r2SCAN+rVV10 run on AlMe2(OiPr) adsorbed on fluorinated monoclinic HfO2(001), with 7.6 bridging F per nm², molecularly adsorbed at 0.95 per nm² (remark: not checked against measurements; one of several forms of this termination; counts from the monomer, though the vapour can be largely dimers; the surface is metastable, as it has a lower form) finished: adsorption energy, negative when adsorption is favourable = -2.96 eV
HSE06-D3//r2SCAN+rVV10 run on W(CO)6/amorphous SiO2 adsorption system, dried surface with strained, exposed silicon and 1.4 free OH per nm², molecularly adsorbed at 0.69 per nm² (remark: the same calculation in r2SCAN+rVV10 missed its lab check; one small patch, and a learned potential made the glass; the surface is metastable, as it has a lower form) finished: adsorption energy, negative when adsorption is favourable = -0.80 eV
ωB97M-V//r2SCAN+rVV10 run on F atom adsorbed on bare MgO(100), surface concentration 0.71E14 cm-2 (remark: not checked against measurements) finished: adsorption energy, negative when adsorption is favourable = -1.05 eV, E(adsorbate/surface) − E(surface) − ½E(F2) = -0.23 eV
rev-vdW-DF2//r2SCAN+rVV10 run on ClF3 on H-terminated Si(111), all top-layer Si dangling bonds capped by H, molecularly adsorbed at 0.87 per nm² (remark: not checked against measurements; at best metastable, as a reacted form is lower in r2SCAN+rVV10) finished: adsorption energy, negative when adsorption is favourable = -0.39 eV
rev-vdW-DF2 run on WCl5 adsorbed on bare Cu(111), coverage 1.14 per nm², intact (remark: the same calculation in r2SCAN+rVV10 missed its lab check) finished: adsorption energy, negative when adsorption is favourable = -2.02 eV
optB88-vdW//rev-vdW-DF2 run on CF2O(ads) on Ru(0001) (remark: the same calculation in rev-vdW-DF2 missed its lab check; some starts fell apart, so it may be short-lived) finished: surface binding energy of the adsorbate, Eb (negative if bound) = -0.91 eV, formation energy ΔEf with respect to gaseous H2O, CH4, HF and H2 = 1.77 eV
rev-vdW-DF2//r2SCAN+rVV10 run on atomic H adsorbed on bare anatase TiO2(101), surface concentration 0.86E14 cm-2 (remark: not checked against measurements; a self-trapped state could be lower; the gap nearly closes, so it's sensitive to the cell and method) finished: adsorption energy, negative when adsorption is favourable = -2.45 eV, E(adsorbate/surface) − E(surface) − ½E(H2) = -0.02 eV
vdW-DF2 run on hexafluoroacetylacetone (enol) adsorbed on W(110), with half a layer of O in threefold hollows (2×1), molecularly adsorbed at 0.88 per nm² (remark: not checked against measurements) finished: adsorption energy, negative when adsorption is favourable = -0.55 eV
rev-vdW-DF2 run on SiH2Cl2 adsorbed on Si-terminated NiSi2(111) (remark: this method missed its lab check) finished: surface binding energy of the adsorbate, Eb (negative if bound) = -0.36 eV, formation energy relative to HCl(g), SiH4(g) and H2(g) = -1.95 eV
RPBE-D3//r2SCAN+rVV10 run on adsorbed WCl5 on hydroxylated alpha-Al2O3(0001), 15.3 bridging OH/nm², molecularly adsorbed at 0.73 per nm² (remark: not checked against measurements; at best metastable, as a reacted form is lower in r2SCAN+rVV10; a bond of the surface opens) finished: adsorption energy, negative when adsorption is favourable = -1.22 eV
r2SCAN+rVV10 run on SiH2(NHtBu)2 adsorbed on TiN(111), with a full layer of O in the places of the next N, and H on one O in three, molecularly adsorbed at 0.62 per nm² (remark: not checked against measurements; an idealized termination) finished: adsorption energy, negative when adsorption is favourable = -1.28 eV
optB88-vdW//rev-vdW-DF2 run on HN(CH3)2(ads) on Ni(111) (remark: the same calculation in rev-vdW-DF2 missed its lab check) finished: surface binding energy of the adsorbate, Eb (negative if bound) = -1.25 eV, formation energy relative to CH4(g), NH3(g) and H2(g) = 0.63 eV
RPBE-D3//r2SCAN+rVV10 run on GaMe3 adsorbed on hydroxylated hexagonal La2O3(0001), with 10.0 OH per nm², molecularly adsorbed at 0.83 per nm² (remark: not checked against measurements; one of several forms of this termination; the surface is metastable, as it has a lower form; a bond of the surface opens) finished: adsorption energy, negative when adsorption is favourable = -1.48 eV
r2SCAN+rVV10 run on H2O on GaN(10-10) with full NH2 coverage of the top Ga atoms and full H coverage of the top N atoms (one per atom), molecularly adsorbed at 1.01 per nm² (remark: not checked against measurements) finished: adsorption energy, negative when adsorption is favourable = -0.58 eV
optB88-vdW//rev-vdW-DF2 run on Ni(dmap)2 adsorbed on Ni/Si-terminated NiSi(111) precovered with 2.6 Si per nm², 1.54 nm² cell, dmap: 1-dimethylamino-2-propoxide (remark: the same calculation in rev-vdW-DF2 missed its lab check on clean surfaces) finished: surface binding energy of the adsorbate, Eb (negative if bound) = -2.04 eV
optB88-vdW//rev-vdW-DF2 run on Al(C2H5)3 adsorbed on the Al/Co termination of CoAl(110) (remark: the same calculation in rev-vdW-DF2 missed its lab check; some starts fell apart, so it may be short-lived) finished: surface binding energy of the adsorbate, Eb (negative if bound) = -1.68 eV, formation energy w.r.t. Al(s) + CH4(g) + H2(g) = 2.52 eV
ωB97M-V//r2SCAN+rVV10 run on ClF3 adsorbed on AlN(0001) with NH2 on 3/4 of the top Al atoms and NH3 on the remaining 1/4, molecularly adsorbed at 1.00 per nm² (remark: not checked against measurements; the slab has an unscreened polarization field; at best metastable, as a reacted form is lower in r2SCAN+rVV10) finished: adsorption energy, negative when adsorption is favourable = -0.43 eV
r2SCAN+rVV10 in VASP run on MgCp2 adsorbed on a free sheet of graphene, molecularly adsorbed at 0.77 per nm² (remark: not checked against measurements) finished: adsorption energy, negative when adsorption is favourable = -0.48 eV
vdW-DF2 run on Ti(OiPr)4 adsorbed on bare Co(0001), molecularly adsorbed at 0.68 per nm² (remark: the same calculation in r2SCAN+rVV10 missed its lab check) finished: adsorption energy, negative when adsorption is favourable = -1.19 eV
optB88-vdW//rev-vdW-DF2 run on SiH2Br2(ads) on Mo(321) (remark: the same calculation in rev-vdW-DF2 missed its lab check; some starts fell apart, so it may be short-lived) finished: surface binding energy of the adsorbate, Eb (negative if bound) = -1.06 eV, formation energy relative to HBr(g), SiH4(g) and H2(g) = -2.62 eV
RPBE-D3//r2SCAN+rVV10 run on GaEt3 adsorbed on fluorinated bixbyite In2O3(111), with 10.1 F per nm², molecularly adsorbed at 0.56 per nm² (remark: not checked against measurements; its spin isn't that in which it was relaxed; the gap nearly closes, so it's sensitive to the cell and method; one of several forms of this termination; at best metastable, as a reacted form is lower in r2SCAN+rVV10) finished: adsorption energy, negative when adsorption is favourable = -1.32 eV
r2SCAN+rVV10//rev-vdW-DF2 run on N2 adsorbed on Si-terminated tetragonal MoSi2(112) (remark: the same calculation in rev-vdW-DF2 missed its lab check) finished: surface binding energy of the adsorbate, Eb (negative if bound) = -0.12 eV, formation energy ΔEf with respect to gaseous NH3 and H2 = 1.86 eV
r2SCAN+rVV10 run on EtI adsorbed on 4H-SiC(0001), with one OH on each top Si atom, molecularly adsorbed at 1.02 per nm² (remark: not checked against measurements; an idealized termination) finished: adsorption energy, negative when adsorption is favourable = -0.37 eV
r2SCAN+rVV10//rev-vdW-DF2 run on cyclo[CH(SiCl3)CHCHCHCH] adsorbed on Si-terminated ZrSi2(021) (axes c < a < b) (remark: the same calculation in rev-vdW-DF2 missed its lab check) finished: surface binding energy of the adsorbate, Eb (negative if bound) = -1.68 eV, formation energy ΔEf with respect to gaseous HCl, SiH4, CH4 and H2 = 2.40 eV